Calculations on MoSTe on MoS2 with r2SCAN+rVV10 with HSE06 band edges yield a conduction band offset ΔEc (positive if lower in MoS2) of 0.806 eV. Calculations on the cubic Pt (110)/cubic PtSn2 (110) interface with r2SCAN+rVV10 yield an interfacial work of separation of 3.11 J m-2, a shortest distance across the interface of 2.54 Å and a work function difference (Pt minus PtSn2) of 0.918 eV. With DFT-r2SCAN, we obtain for Gd3Si5 on InP(001) a specific interfacial energy of -0.0754 J m-2. With r2SCAN+rVV10, we obtain for the orthorhombic ScGe2 (010)/W (110) [Im-3m] interface, coincidence cell 2 an interfacial work of separation of 4.63 J m-2, a shortest distance across the interface of 2.64 Å and a work function difference (ScGe2 minus W) of 0.0824 eV. With r2SCAN+rVV10, we obtain for the cubic K2SiF6 (111)/hexagonal MoS2 (0001) interface an interfacial work of separation of 0.238 J m-2, a shortest distance across the interface of 3.26 Å and an interface dipole of -0.281 eV. Calculations on the cubic Cu3TaSe4 (110)/tetragonal CsAgO (110) interface with r2SCAN+rVV10 yield an interfacial work of separation of 0.696 J m-2, a shortest distance across the interface of 1.89 Å and an interface dipole of 2.06 eV. Calculations on Cmcm TiSi2(010) on P6422 TaSi2(10-11) with r2SCAN+rVV10 yield an interfacial work of separation of 3.33 J m-2, a shortest distance across the interface of 2.36 Å and a work function difference (TiSi2 minus TaSi2) of -0.379 eV. With r2SCAN+rVV10 with HSE06 band edges, we obtain for CuPd (110) bonded to ZnF2 (110) a barrier height ΦBn of 1.62 eV. With r2SCAN+rVV10 with HSE06 band edges, we obtain for a trigonal CaCd2As2 (10-11)/tetragonal Ca4P2O (101) heterostructure a valence band offset ΔEv (positive if lower in Ca4P2O) of 0.841 eV and a conduction band offset ΔEc (positive if lower in Ca4P2O) of -0.289 eV. Calculations on a hexagonal YSi2 (10-10) contact on tetragonal ZrO2 (100), coincidence cell 3 with r2SCAN+rVV10 with HSE06 band edges (remark: this method failed a lab check: a barrier's change between two metals on one substrate) yield a barrier height ΦBn of 1.04 eV and a barrier height ΦBp of 4.65 eV. With r2SCAN+rVV10, we obtain for MoS2 monolayer supported on Td-MoTe2 an unrelaxed interfacial cleavage energy of 0.274 J m-2, a monolayer–substrate separation of 3.42 Å, a WF of the contact of 4.72 eV and a shift of the vacuum level caused by the 2D overlayer of 0.128 eV. Calculations on a SiC (111)B [F-43m]/orthorhombic KCuO2 (110) heterostructure with r2SCAN+rVV10 with HSE06 band edges yield a valence band offset ΔEv (positive if lower in KCuO2) of 1.44 eV and a conduction band offset ΔEc (positive if lower in KCuO2) of 0.724 eV. Calculations on the cubic Mg2Si (111)/tetragonal CaGeN2 (001) interface with r2SCAN+rVV10 yield an interfacial work of separation of 1.56 J m-2, a shortest distance across the interface of 1.85 Å and an interface dipole of 0.138 eV. With r2SCAN+rVV10, we obtain for Ni(001) on Y2SiO5(−111) (X2 oxyorthosilicate structure) an equilibrium interfacial distance d0 of 1.71 Å. Calculations on a cubic CoSi (110) contact on cubic AlSb (110) with r2SCAN+rVV10 with HSE06 band edges (remark: this method failed a lab check: a barrier's change between two metals on one substrate) yield a barrier height ΦBn of 0.898 eV and a barrier height ΦBp of 0.656 eV. Calculations on the hexagonal AlB2 (0001)/cubic La2Zr2O7 (110) interface with r2SCAN+rVV10 yield a shortest distance across the interface of 1.76 Å and an interface dipole of 1.42 eV. With r2SCAN+rVV10, we obtain for the orthorhombic InGaN2 (100) [wurtzite (11-20)]/cubic Ge (100) interface an interfacial work of separation of 1.91 J m-2, a shortest distance across the interface of 1.91 Å and an interface dipole of -0.678 eV. Calculations on the orthorhombic Ca2Ge (100)/cubic KBr (100) interface with r2SCAN+rVV10 yield an interfacial work of separation of 0.635 J m-2, a shortest distance across the interface of 2.83 Å and an interface dipole of 0.314 eV. Calculations on a tetragonal CaMoO4 (112)/hexagonal CdSe (10-10) heterostructure, coincidence cell 2 with r2SCAN+rVV10 with HSE06 band edges yield a valence band offset ΔEv (positive if lower in CdSe) of -2.61 eV and a conduction band offset ΔEc (positive if lower in CdSe) of 0.750 eV. With r2SCAN+rVV10, we obtain for Fm-3m CoSi2(110) on P21/c Ba2TiO4(10-1) (remark: this method failed a lab check: work of separation) an interfacial work of separation of 1.40 J m-2. Calculations on a trigonal Ge2Sb2Te5 (0001)/orthorhombic KAuO2 (001) heterostructure with r2SCAN+rVV10 with HSE06 band edges yield a valence band offset ΔEv (positive if lower in KAuO2) of 0.646 eV and a conduction band offset ΔEc (positive if lower in KAuO2) of -1.92 eV. Calculations on Pt(001) on Ga2O3(01−12) (corundum structure) with r2SCAN+rVV10 yield an equilibrium interfacial distance d0 of 1.93 Å. With r2SCAN+rVV10, we obtain for the cubic Cu (100)/monoclinic CaAl4O7 (100) interface (remark: this method failed a lab check: work of separation) an interfacial work of separation of 0.765 J m-2. With DFT-r2SCAN, we obtain for VSi2 on CdSe (0001) a specific interfacial energy of 1.47 J m-2. Calculations on the cubic VTc (100)/trigonal BiPO4 (10-10) interface with r2SCAN+rVV10 yield a shortest distance across the interface of 1.96 Å. With r2SCAN+rVV10, we obtain for PtSTe on ZrSeS (remark: unreliable, as it has next to no gap) an Eb of 14.7 meV/Å^2, an interlayer distance d of 3.55 Å and an interface dipole of -0.263 eV. With r2SCAN+rVV10, we obtain for I4/mmm Ca4Bi2O(001) on I4/mmm Sr4As2O(001) an interfacial work of separation of 1.10 J m-2, a shortest distance across the interface of 3.13 Å and an interface dipole of 1.15 eV. With r2SCAN+rVV10 with HSE06 band edges, we obtain for a cubic LaZn (110) contact on tetragonal CuAlTe2 (110) (remark: this method failed a lab check: a barrier's change between two metals on one substrate) a barrier height ΦBn of 1.05 eV and a barrier height ΦBp of 1.06 eV. With a dielectric-dependent hybrid+SOC, we obtain for β-Al0.25In0.25Ga1.5O3/β-Ga2O3 on β-In0.25Ga1.75O3(010) a conduction band offset ΔEc (positive if lower in β-Al0.25In0.25Ga1.5O3) of -0.0345 eV, a theoretical bandgap of β-Al0.25In0.25Ga1.5O3 of 4.90 eV and a theoretical bandgap of β-Ga2O3 of 4.86 eV. With r2SCAN+rVV10, we obtain for the cubic CoGa (111)/orthorhombic Ag2BaSnSe4 (010) interface a shortest distance across the interface of 2.30 Å and an interface dipole of -0.468 eV. Calculations on a tetragonal Cu2CdSnTe4 (001)/tetragonal GeO2 (100) heterostructure with r2SCAN+rVV10 with HSE06 band edges yield a valence band offset ΔEv (positive if lower in GeO2) of 3.82 eV and a conduction band offset ΔEc (positive if lower in GeO2) of 0.579 eV. With r2SCAN+rVV10, we obtain for Rh (111) bonded to KCl (001) (remark: this method failed a lab check: a work of adhesion's change between two substrates) an interfacial work of separation of 0.520 J m-2, a min(W_sep, 2γ_metal) of 0.524 J m-2 and a Young–Dupré contact angle of 143 degrees.